compound	symmetry	case	method	remark	relative change in ideal tensile strength (ITS) compared with the undoped material [%]
GaN (gallium nitride)	P6_3mc	ordered alloy formed by replacing 1 out of every 8 Ga atoms with B, B4 parent lattice, cell formula Ga7BN8, cell symmetry P3m1, total charge 0, tensile axis [0001], uniaxial stress conditions	RPBE	not checked against measurements; earlier instabilities weren't tested	-18.2
Ru (ruthenium)	P6_3/mmc	ordered alloy formed by replacing 1 out of every 16 Ru atoms with Re, neutral Ru15Re supercell, space group P-6m2, uniaxial tension along [0001], all other stress components relaxed	r2SCAN meta-GGA	not checked against measurements; earlier instabilities weren't tested; the pure host has one before its peak; too small to tell from the k-mesh's error	-0.5